| Formula | Symmetry | Functional | Permittivity at 633 nm (ε1) | Permittivity at 633 nm (ε2) |
|---|---|---|---|---|
| AlLa3C3 | Pmma, No. 51 | r2SCAN+rVV10 | -0.46 | 13 |
| Al4PtCoY2 | Amm2, No. 38 | r2SCAN | -0.41 | 20 |
| ScZn3K2F12 | R-3m, No. 166 | r2SCAN | 1.6 | 0.45 |
| Ru2YGe2B | P4/mmm, No. 123 | r2SCAN | 2.1 | 12 |